| crystal | symmetry | functional | remark | result |
|---|---|---|---|---|
| Cu2MnHfS4 | I-42m | r2SCAN | - | mean spins with what they induce (Mn) 5 μB |
| Mn₂PdO₆ | P-31m, no. 162 | r2SCAN+U+rVV10 | - | mean spins with what they induce (Mn) 3 μB |
| Dy₂CuGe₄O₁₂ | P-1, no. 2 | r2SCAN+U | - | mean spins with what they induce (Cu) 1 μB |
| Sr₃Cu₂O₆ | I4/mmm, no. 139 | r2SCAN | - | mean spins with what they induce (Cu) 1.4 μB |
| YRu₃Si₂ | P6/mmm, no. 191 | r2SCAN | - | mean spins with what they induce (Ru) 0.32 μB |
| CH6MnN10 | P21/c | r2SCAN | - | mean spins with what they induce (Mn) 4.9 μB |
| TiNbPt₂ | P4/mmm, no. 123 | r2SCAN | - | mean spins with what they induce (Ti) 0.71 μB |
| La₂NiInO₆ | P2₁/c, no. 14 | r2SCAN+U | - | mean spins with what they induce (Ni) 1 μB |
| MnCo | Imma, no. 74 | r2SCAN | - | mean spins with what they induce (Mn) 3.58 μB; mean spins with what they induce (Co) 1.68 μB |
| potassium hexachlorotungstate(IV) | C2/m, no. 12 | r2SCAN+U+rVV10 | - | mean spins with what they induce (W) 2 μB |
| VRhGa | P-62m, no. 189 | r2SCAN | With all its spins parallel, the crystal lies 46 meV per spin above this order in r2SCAN, which is far less than in the model. So its spins don't follow the model, and none of these values can be relied on | mean spins with what they induce (V) 0.79 μB |
| serpentine Co₃Si₂O₅(OH)₄ | P31m, no. 157 | r2SCAN+U+rVV10 | - | mean spins with what they induce (Co) 3 μB |
| AuSO4 | C2/c | r2SCAN | - | mean spins with what they induce (Au) 1 μB |
| TlSn₂VCl₈ | P-1, no. 2 | r2SCAN+U+rVV10 | - | mean spins with what they induce (V) 2 μB |
| MgRh2Bi | Fm-3m | r2SCAN | - | mean spins with what they induce (Rh) 0.43 μB |
| hollandite-type AgMn₄O₈ | - | r2SCAN | - | mean spins with what they induce (Mn) 3.24 μB |
| TiV₂Al | P4/mmm, no. 123 | r2SCAN | With all its spins parallel, the crystal lies 62 meV per spin above this order in r2SCAN, which is far less than in the model. So its spins don't follow the model, and none of these values can be relied on | mean spins with what they induce (V) 1.47 μB |
| Y2Mn2O7 | Fd-3m | r2SCAN+U | - | mean spins with what they induce (Mn) 3 μB |
| AgPd3O6 | Cmmm | r2SCAN | - | mean spins with what they induce (Ag) 0.77 μB |
| Ba₃Ru₂TaO₉ | P6₃/mmc, no. 194 | r2SCAN | - | mean spins with what they induce (Ru) 0.50 μB |
| BaSr₂MnSe₄ | Cmcm, no. 63 | r2SCAN | - | mean spins with what they induce (Mn) 4.94 μB |
| AuSnF₆ | P-1, no. 2 | r2SCAN+rVV10 | - | mean spins with what they induce (Au) 1 μB |
| LaMnInTe₃ | Pnma, no. 62 | r2SCAN | - | mean spins with what they induce (Mn) 4.89 μB |
| Cd2Ga3CrO8 | R-3m | r2SCAN+U | - | mean spins with what they induce (Cr) 3 μB |